With PBEsol, we obtain for the (10-10) surface of Y3NiIn5 (P-62m) (19.1 Å film) a surface energy of 1.1 J/m2.

With MACE-MPA-0 (machine-learned potential), we obtain for the (0001) surface plane of nickel selenide (#176) (7.5 Å film) a surface energy of 0.3 J/m2.

Calculations on the (1 1 0) surface plane of SrH4N2 (#141) (7.7 Å film) with rSCAN (remark: doubtful: it includes the strain energy of another functional's geometry) yield a surface energy of 0.4 J/m2.

With PBEsol, we obtain for the (1 0 0) surface plane of Al2MoO6 (aluminum molybdenum oxide) (#136) (9.0 Å film) a surface energy of 1.2 J/m2.

Calculations on the (100) surface of Ir2Zn2B (P4/mbm) (5.7 Å film) with r2SCAN yield a surface energy of 2.3 J/m2.

Calculations on the (1 0 0) surface plane of YGeS (#139) (3.7 Å film) with PBEsol yield a surface energy of 0.9 J/m2.

Calculations on the (11-20) surface plane of Ba2CuZn intermetallic (#160) (4.5 Å film) with PBEsol yield a surface energy of 0.5 J/m2.

With TM, we obtain for the (11-20) surface plane of SrAu3 intermetallic (#166) (11.7 Å film) (remark: doubtful: it includes the strain energy of another functional's geometry) a surface energy of 1.0 J/m2.

Calculations on the (001) surface of YMoN3 (C2/c) (5.8 Å film) with PBEsol yield a surface energy of 1.2 J/m2.

With PET-MAD-S 1.6 (machine-learned potential), we obtain for the (11-20) surface of GaAl3P3As (P3m1) (7.8 Å film) a surface energy of 0.8 J/m2.

With PET-OMat-S (machine-learned potential), we obtain for the (1 0 1) surface plane of Ru4PdSi5 (ruthenium palladium silicide) (#123) (11.4 Å film) a surface energy of 1.9 J/m2.

Calculations on the (1 1 0) surface plane of double perovskite CaBa2TeO6 (5.9 Å film) with r2SCAN yield a surface energy of 1.2 J/m2.

With SevenNet-l3i5 (machine-learned potential), we obtain for the (1 0 0) surface plane of LaCo2Ga5 intermetallic (#71) (6.0 Å film) a surface energy of 1.1 J/m2.

Calculations on the (1 0 0) surface plane of BaBF5 (#31) (12.4 Å film) with r2SCAN+SOC (remark: doubtful: it includes the strain energy of another functional's geometry) yield a surface energy of 0.4 J/m2.

Calculations on the (1 0 0) surface plane of PdBaGeSi2 (#107) (8.8 Å film) with HSE06 (remark: doubtful: it includes the strain energy of another functional's geometry) yield a surface energy of 0.8 J/m2.

With LDA, we obtain for the (0 0 1) surface plane of TlCsTeSe2 (#12) (9.0 Å film) (remark: doubtful: it includes the strain energy of another functional's geometry) a surface energy of 0.2 J/m2.